Simulation summary

intermetallic IrGaAl4 in Fddd, Ru_Ir, sublattice concentration 1/4 / r²SCAN / substitutional energy: 1.34 eV
LaZr2Ga2 in I4/mmm, (100) surface, 6.4 Å film / GGA-PBEsol / surface formation energy: 1.57 J m⁻²